Simulation summary

ZnSnN2 [Cm] by hybrid DFT (HSE06) (remark: doubtful: it includes the strain energy of another functional's geometry) → relative energy vs. Pna21 ordering 128.9 meV atom⁻¹